First-principles data

Calculations on Y2FeCrO6 [P21/c] with HSE06, on the structure from r2SCAN+U yield an ε∞ (HSE06) of 4.81.

With G0W0@r2SCAN, we obtain for BaIn [Cmcm] (start: r²SCAN) an excited-electron lifetime at 2 eV from one-shot GW of 3.28 fs, a hot-electron inelastic mean free path at 2 eV calculated with G0W0 of 1.7 nm, a G0W0 quasiparticle lifetime of holes 2 eV below the Fermi level of 1.3 fs, a G0W0 hole inelastic mean free path at 2 eV of 0.6 nm and a hot-electron inelastic mean free path at 5 eV calculated with G0W0 of 0.6 nm.